According to r²SCAN-D4/SMD//B3LYP-D4, Ge-Ge bond cleavage in Ge(GeH3)F2-GeH3 (a cluster model of germanium) by HF2⁻ in aqueous solution (3 further explicit waters, etchant at 1 mol/L, associative path) (remark: this method missed its lab check; the vibrations don't confirm a saddle; B3LYP-D4 and ωB97M-V disagree, so the saddle may be misplaced; ωB97M-V's barriers for Ge and SiGe are far above those from measured etch rates) has a Δ‡G at 25 °C (greatest increase from the reactants or any preceding local minimum) of 125.6 kJ/mol and a decadic logarithm of the Eyring–Polanyi rate per bond in s⁻¹ at 25 °C with etchant at 1 mol dm⁻³ of -9.2.